Computed values

Crystal, Symmetry, Theory, "Chlorine 3p band centre (filled states only, valence band top at zero) [eV]"
RbLiCeCl6, P-31c, r²SCAN+rVV10, -0.86